Computed values

Compound  System  Theory  Remark  Result
In2O3 (amorphous)  O atom (bonded to 4 In; 2.74 Å from the defect) at an O vacancy (charge 0; the missing O was bonded to 4 In; nearest metals In at 1.9 Å, In at 2.1 Å, In at 2.3 Å, In at 2.8 Å and In at 3.9 Å)  HSE06 on r2SCAN geometries  such values missed their lab check; a learned potential made the glass; the structure isn't a minimum in HSE06; it may ionize in a larger cell  ¹⁷O quadrupole coupling constant (C_Q) 2.48 MHz
amorphous In-Ga oxide (In:Ga = 1:2)  O atom (bonded to 1 In and 3 Ga; 3.75 Å from the defect) at an O vacancy holding one H (charge +1; as H on metal; the missing O was bonded to 1 In and 2 Ga; nearest metals Ga at 1.9 Å, In at 2.3 Å, Ga at 2.5 Å, Ga at 2.8 Å and Ga at 3.5 Å)  LAK on r2SCAN geometries  such values missed their lab check; a learned potential made the glass  ¹⁷O quadrupole coupling constant (C_Q) 1.32 MHz
a-InGaZnO (In:Ga:Zn = 1:4:1)  O atom (bonded to 3 Ga; 3.15 Å from the defect) at an O vacancy (charge +2; the missing O was bonded to 2 In and 1 Ga; nearest metals In at 2.3 Å, Ga at 2.7 Å, In at 2.8 Å, Ga at 3.1 Å and Ga at 3.3 Å)  r²SCAN  such values missed their lab check; a learned potential made the glass  ¹⁷O quadrupole coupling constant (C_Q) 6.23 MHz; electric field gradient asymmetry parameter 0.07
amorphous In-Ga-Zn oxide (In:Ga:Zn = 2:3:1)  O atom (bonded to 2 Ga and 1 Zn; 3.28 Å from the defect) at an O vacancy (charge 0; the missing O was bonded to 1 In, 2 Ga and 1 Zn; nearest metals In at 1.6 Å, Ga at 1.7 Å, Ga at 2.3 Å, Zn at 2.8 Å and Ga at 3.4 Å)  r²SCAN  such values missed their lab check; a learned potential made the glass  ¹⁷O quadrupole coupling constant (C_Q) 5.53 MHz; electric field gradient asymmetry parameter 0.52
amorphous oxide of In and Ga in the atomic ratio 1:5  O atom (bonded to 3 Ga; 3.60 Å from the defect) at an O vacancy holding one H (charge +1; as H on metal; the missing O was bonded to 1 In and 2 Ga; nearest metals Ga at 1.7 Å, Ga at 1.8 Å, In at 2.6 Å, Ga at 3.3 Å and In at 3.7 Å)  r²SCAN  such values missed their lab check; a learned potential made the glass  ¹⁷O quadrupole coupling constant (C_Q) 5.51 MHz; electric field gradient asymmetry parameter 0.59
amorphous oxide of In and Ga in the atomic ratio 3:1  O atom (bonded to 3 In; 3.77 Å from the defect) at an O vacancy holding one H (charge +1; as H on metal; the missing O was bonded to 3 In and 1 Ga; nearest metals In at 2.1 Å, In at 2.1 Å, Ga at 2.4 Å, In at 2.6 Å and In at 3.6 Å)  LAK on r2SCAN geometries  such values missed their lab check; a learned potential made the glass  ¹⁷O quadrupole coupling constant (C_Q) 4.28 MHz
a-InGaZnO (In:Ga:Zn = 1:1:2)  O atom (neighbours Ga at 1.90 Å (which has 4 O), Ga at 1.90 Å (4 O), Ga at 2.04 Å (4 O); 2.67 Å from the defect) at an O vacancy with one H 3.1 Å away (charge -1; as H on metal; the missing O was bonded to 2 Ga and 1 Zn; the metals nearest to the vacant site are In at 1.8 Å, Zn at 2.1 Å, Ga at 2.7 Å, In at 3.0 Å and Ga at 3.1 Å)  LAK on r2SCAN geometries  such values missed their lab check; a learned potential made the glass; it may ionize in a larger cell; metals trap two of the electrons, and in HSE06 such forms are almost never as stable as charge +1  ¹⁷O quadrupole coupling constant (C_Q) 5.12 MHz; electric field gradient asymmetry parameter 0.37
a-InGaZnO (In:Ga:Zn = 1:3:2)  O atom (bonded to 1 In, 1 Ga and 2 Zn; 3.05 Å from the defect) at an O vacancy (charge +2; the missing O was bonded to 1 In, 2 Ga and 1 Zn; nearest metals In at 2.0 Å, Ga at 2.3 Å, Zn at 2.4 Å, Ga at 2.4 Å and In at 2.7 Å)  r²SCAN  such values missed their lab check; a learned potential made the glass; includes a lasting rearrangement of the glass  ¹⁷O quadrupole coupling constant (C_Q) 3.05 MHz; electric field gradient asymmetry parameter 0.41
a-InGaZnO (In:Ga:Zn = 2:1:2)  O atom (bonded to 2 In and 1 Zn at 1.91 to 2.08 Å), defect-free, melt-quenched sample 5  LAK on r2SCAN geometries  such values missed their lab check; a learned potential made the glass  ¹⁷O quadrupole coupling constant (C_Q) 4.43 MHz
amorphous Ga-Zn oxide (Ga:Zn = 1:5)  O atom (bonded to 4 Zn; 3.85 Å from the defect) at interstitial H (charge -1; as H on metal; nearest metals Zn at 1.6 Å, Zn at 1.7 Å, Zn at 2.7 Å, Zn at 2.9 Å and Zn at 3.0 Å)  r²SCAN  such values missed their lab check; a learned potential made the glass; usually not the lowest form at this charge; includes a lasting rearrangement of the glass  ¹⁷O quadrupole coupling constant (C_Q) -2.82 MHz; electric field gradient asymmetry parameter 0.65
amorphous oxide of In and Zn in the atomic ratio 5:1  O atom (bonded to 3 In at 2.09 to 2.21 Å), defect-free, melt-quenched sample 7  LAK on r2SCAN geometries  such values missed their lab check; a learned potential made the glass  ¹⁷O quadrupole coupling constant (C_Q) -2.05 MHz
amorphous In-Ga-Zn oxide (In:Ga:Zn = 10:1:1)  O atom (bonded to 4 In; 2.74 Å from the defect) at an O vacancy (charge 0; the missing O was bonded to 4 In; nearest metals In at 1.7 Å, In at 2.0 Å, In at 2.5 Å, In at 2.9 Å and Zn at 3.7 Å)  r²SCAN  such values missed their lab check; a learned potential made the glass  ¹⁷O quadrupole coupling constant (C_Q) 3.53 MHz; electric field gradient asymmetry parameter 0.54
amorphous InGaZnO4 quenched at 270 K/ps  O atom (bonded to 1 In, 1 Ga and 2 Zn; to 2 In and 2 Zn without the defect; 3.76 Å from the defect) at an O vacancy holding one H (charge -1; as H on metal; the missing O was bonded to 1 In, 1 Ga and 2 Zn; nearest metals Ga at 1.7 Å, Zn at 1.9 Å, In at 2.1 Å, Zn at 2.2 Å and Zn at 3.4 Å)  LAK on r2SCAN geometries  such values missed their lab check; a learned potential made the glass; metals trap two of the electrons, and in HSE06 such forms are almost never as stable as charge +1  ¹⁷O quadrupole coupling constant (C_Q) 2.19 MHz
amorphous In-Ga oxide (In:Ga = 1:1)  O atom (bonded to 2 In and 1 Ga at 1.79 to 2.17 Å), defect-free, quenched sample 7  r2SCAN with semicore states  such values missed their lab check; a learned potential made the glass  ¹⁷O quadrupole coupling constant (C_Q) 5.42 MHz
amorphous oxide of Ga and Zn in the atomic ratio 2:1  O atom (bonded to 2 Ga and 1 Zn; 3.94 Å from the defect) at an O vacancy (charge +2; the missing O was bonded to 3 Ga; nearest metals Ga at 2.0 Å, Ga at 2.5 Å, Ga at 3.1 Å, Ga at 3.5 Å and Ga at 3.5 Å)  r²SCAN  such values missed their lab check; a learned potential made the glass  ¹⁷O quadrupole coupling constant (C_Q) 5.13 MHz; electric field gradient asymmetry parameter 0.47
amorphous In-Ga-Zn oxide (In:Ga:Zn = 3:1:1)  O atom (bonded to 1 In, 1 Ga and 1 Zn; 2.82 Å from the defect) at an O vacancy with one H 3.4 Å away (charge -1; as H on metal; the missing O was bonded to 2 In, 1 Ga and 1 Zn; the metals nearest to the vacant site are In at 1.9 Å, In at 1.9 Å, In at 2.5 Å, Zn at 2.5 Å and Ga at 3.3 Å)  HSE06 on r2SCAN geometries  such values missed their lab check; a learned potential made the glass; metals trap two of the electrons, and in HSE06 such forms are almost never as stable as charge +1  ¹⁷O quadrupole coupling constant (C_Q) 4.25 MHz
Ga2O3 (amorphous)  O atom (bonded to 3 Ga; 3.33 Å from the defect) (the higher in coupling of 2 such) at an O vacancy holding one H (charge +1; as H on metal; the missing O was bonded to 3 Ga; nearest metals Ga at 1.8 Å, Ga at 2.1 Å, Ga at 2.4 Å, Ga at 3.2 Å and Ga at 3.5 Å)  LAK on r2SCAN geometries  such values missed their lab check; a learned potential made the glass  ¹⁷O quadrupole coupling constant (C_Q) 4.70 MHz
amorphous In-Zn oxide (In:Zn = 1:5)  O atom (bonded to 1 In and 3 Zn; 3.78 Å from the defect) at an O vacancy holding one H (charge +1; as H on metal; the missing O was bonded to 2 In and 2 Zn; nearest metals Zn at 2.0 Å, Zn at 2.0 Å, In at 2.2 Å, In at 2.9 Å and Zn at 3.2 Å)  r²SCAN  such values missed their lab check; a learned potential made the glass  ¹⁷O quadrupole coupling constant (C_Q) 2.69 MHz; electric field gradient asymmetry parameter 0.06
amorphous In-Ga-Zn oxide (In:Ga:Zn = 1:3:6)  O atom (bonded to 1 In, 2 Ga and 1 Zn; 3.32 Å from the defect) at an O vacancy (charge 0; the missing O was bonded to 2 Ga and 2 Zn; nearest metals Ga at 1.5 Å, Zn at 1.6 Å, Zn at 2.3 Å, Ga at 2.7 Å and Ga at 3.5 Å)  LAK on r2SCAN geometries  such values missed their lab check; a learned potential made the glass  ¹⁷O quadrupole coupling constant (C_Q) -1.31 MHz
amorphous oxide of Ga and Zn in the atomic ratio 1:1  O atom (bonded to 1 Ga and 2 Zn at 1.84 to 1.88 Å), defect-free, melt-quenched sample 3  LAK on r2SCAN geometries  such values missed their lab check; a learned potential made the glass  ¹⁷O quadrupole coupling constant (C_Q) 4.53 MHz
amorphous oxide of Ga and Zn in the atomic ratio 1:2  O atom (bonded to 1 Ga and 2 Zn; 3.56 Å from the defect) at an O vacancy holding two H (charge +2; as one H on metal and a hydroxyl; the missing O was bonded to 1 Ga and 3 Zn; nearest metals Zn at 1.7 Å, Zn at 2.0 Å, Zn at 2.9 Å, Ga at 3.0 Å and Zn at 3.1 Å)  LAK on r2SCAN geometries  such values missed their lab check; a learned potential made the glass; includes a lasting rearrangement of the glass  ¹⁷O quadrupole coupling constant (C_Q) 3.47 MHz
amorphous oxide of Ga and Zn in the atomic ratio 5:1  O atom (bonded to 2 Ga and 1 Zn; 3.36 Å from the defect) at two interstitial H from a split H2 (charge 0; as one H on metal and a hydroxyl; the metals nearest to either H are Ga at 1.6 Å, Ga at 2.4 Å, Ga at 2.5 Å, Zn at 2.8 Å and Ga at 3.0 Å)  LAK on r2SCAN geometries  such values missed their lab check; a learned potential made the glass  ¹⁷O quadrupole coupling constant (C_Q) 4.87 MHz
a-InGaZnO (In:Ga:Zn = 2:1:3)  O atom (bonded to 2 In, 1 Ga and 1 Zn; 3.42 Å from the defect) at an O vacancy (charge +2; the missing O was bonded to 3 In and 1 Zn; nearest metals Zn at 2.1 Å, In at 2.2 Å, In at 2.4 Å, In at 2.6 Å and In at 3.5 Å)  LAK on r2SCAN geometries  such values missed their lab check; a learned potential made the glass; includes a lasting rearrangement of the glass  ¹⁷O quadrupole coupling constant (C_Q) -2.25 MHz
amorphous oxide of In and Zn in the atomic ratio 1:2  O atom (bonded to 3 In and 1 Zn; 2.82 Å from the defect) at interstitial H (charge +1; as a hydroxyl; nearest metals Zn at 2.3 Å, Zn at 2.4 Å, In at 2.5 Å, Zn at 2.5 Å and Zn at 2.6 Å)  LAK on r2SCAN geometries  such values missed their lab check; a learned potential made the glass  ¹⁷O quadrupole coupling constant (C_Q) -1.91 MHz
amorphous In-Ga oxide (In:Ga = 2:1)  O atom (bonded to 3 In at 2.07 to 2.17 Å), defect-free, quenched sample 4  r2SCAN with semicore states  such values missed their lab check; a learned potential made the glass  ¹⁷O quadrupole coupling constant (C_Q) 3.23 MHz
a-InGaZnO (In:Ga:Zn = 3:1:2)  O atom (bonded to 1 Ga and 3 Zn; 3.26 Å from the defect) at interstitial H (charge -1; as a hydroxyl; nearest metals Ga at 2.6 Å, In at 2.7 Å, In at 2.7 Å, Zn at 2.8 Å and Zn at 2.8 Å)  HSE06 on r2SCAN geometries  such values missed their lab check; a learned potential made the glass; metals trap two of the electrons, and in HSE06 such forms are almost never as stable as charge +1; includes a lasting rearrangement of the glass  ¹⁷O quadrupole coupling constant (C_Q) -3.40 MHz
amorphous In-Ga-Zn oxide (In:Ga:Zn = 1:1:4)  O atom (bonded to 1 In and 3 Zn; to 1 In and 2 Zn without the defect; 2.78 Å from the defect) at interstitial H (charge -1; as a hydroxyl; nearest metals Ga at 2.5 Å, Zn at 2.6 Å, Zn at 2.6 Å, Zn at 2.9 Å and Ga at 2.9 Å)  LAK on r2SCAN geometries  such values missed their lab check; a learned potential made the glass; it may ionize in a larger cell; metals trap two of the electrons, and in HSE06 such forms are almost never as stable as charge +1  ¹⁷O quadrupole coupling constant (C_Q) -1.79 MHz
amorphous In-Zn oxide (In:Zn = 2:1)  O atom (bonded to 3 In and 1 Zn at 1.91 to 2.46 Å), defect-free, quenched sample 6  r2SCAN with semicore states  such values missed their lab check; a learned potential made the glass  ¹⁷O quadrupole coupling constant (C_Q) 3.39 MHz
a-InGaZnO (In:Ga:Zn = 1:2:1)  O atom (bonded to 2 In, 1 Ga and 1 Zn; 2.95 Å from the defect) at an O vacancy holding two H (charge +2; as one H on metal and a hydroxyl; the missing O was bonded to 1 In, 1 Ga and 1 Zn; nearest metals Zn at 1.9 Å, Ga at 2.1 Å, In at 2.9 Å, Ga at 3.3 Å and Ga at 3.3 Å)  HSE06 on r2SCAN geometries  such values missed their lab check; a learned potential made the glass  ¹⁷O quadrupole coupling constant (C_Q) 4.59 MHz
a-InGaZnO (In:Ga:Zn = 5:1:6)  O atom (bonded to 1 In and 3 Zn; 2.89 Å from the defect) at an O vacancy holding one H (charge +1; as H on metal; the missing O was bonded to 2 In and 2 Zn; nearest metals Zn at 1.7 Å, In at 2.0 Å, In at 2.6 Å, Zn at 2.8 Å and Zn at 3.0 Å)  r²SCAN  such values missed their lab check; a learned potential made the glass  ¹⁷O quadrupole coupling constant (C_Q) 2.72 MHz; electric field gradient asymmetry parameter 0.56